| formula | case | functional | remark | result |
|---|---|---|---|---|
| H2SO4-mediated Zr–O bond scission in the ZrO2 model cluster Zr(OH)3-OZr(OH)3 in water | via initial addition of the incoming ligand to the metal, 1 M etchant as a preformed complex, 3 added explicit waters | ωB97M-V/SMD//B3LYP-D4 | this method missed its lab check; the metal has fewer neighbors than in many solids, so may react far more easily than its film; the metal may hold too few waters; ωB97M-V's barriers on metals are below measured ones; forms with a further bridge, which can be much lower, were left out | gas-phase ΔEel part of the activation Gibbs energy at 25 °C 89.4 kJ/mol; implicit solvation term in ΔG‡ (25 °C) -33.1 kJ/mol; ΔZPE‡ at 25 °C -4.9 kJ/mol; thermal enthalpy contribution to the Gibbs free energy of activation at 25 °C 0.3 kJ/mol; activation entropy term −TΔS‡ at 25 °C -0.7 kJ/mol |
| the reaction CH2C(CH2)N* → CH2C(CH)N* + H* on Si-terminated TaSi2(10-12) | - | RPBE//rev-vdW-DF2 | not checked against measurements | reaction energy with each species adsorbed separately 0.31 eV |